Formula & Space group & System & Method & Seebeck coefficient calculated with AMSET at 600 K and an electron concentration of 10¹⁹ cm⁻³ [μV/K] \\
\hline
thallium indium diselenide & R-3m & temperature: 600, carriers: electrons, doping: 19 & AMSET in r2SCAN with spin-orbit coupling & -221 \\
AgScTe2 & R-3m & temperature: 600, bands: hse06, carriers: electrons, doping: 19 & AMSET without the carriers' screening of phonons (r2SCAN's bands fitted to HSE06's, with spin-orbit coupling) & -458 \\